First-principles data

r²SCAN gives tetragonal Ba3LuSb2O9 (I4/mmm) a density of 7.27 g/cm³, an energy above competing phases of 23 meV/atom and a cohesive energy of 5.44 eV/atom.